Computed values

CdO (Fm-3m); rev-vdW-DF2; density of electronic states g(E) within roughly 0.2 eV on either side of the Fermi level: 0.257 states/eV per atom; Fermi-surface average of vF: 2.272 10⁵ m/s
tetragonal BaZnGaSi2 (I-4m2, no. 119); rev-vdW-DF2; density of electronic states g(E) within roughly 0.2 eV on either side of the Fermi level: 0.213 states/eV per atom
rhombohedral Sn2Hg2SeTe3 (R3m, no. 160); r2SCAN+rVV10+SOC; density of electronic states g(E) within roughly 0.2 eV on either side of the Fermi level: 0.371 states/eV per atom
orthorhombic Hf6TeSe3 (Amm2, no. 38), lattice parameters set to Ti6TeSe3 values; rev-vdW-DF2; density of electronic states g(E) within roughly 0.2 eV on either side of the Fermi level: 0.395 states/eV per atom